## monoclinic Sn₂GeSi₃N₈ in Pm, monoclinic
PBE results
remark: doubtful
hole effective mass (harmonic mean over directions): 1.615 mₑ

## cubic Tl₂AgTiF₆ in Fm3̄m, cubic, biaxially strained by +0.5% in the (001) plane
PET-OMat-S (machine-learned potential) results
volume: 17.8 Å^3/atom

## tetragonal NiAg₂Zn in P4/mmm, tetragonal
PBE results
calculated band gap: 0.00 eV

## monoclinic Cu₃In₂AlO₆ in C2/m, monoclinic, under 12 GPa pressure
AM05 results
me*: 0.49 mₑ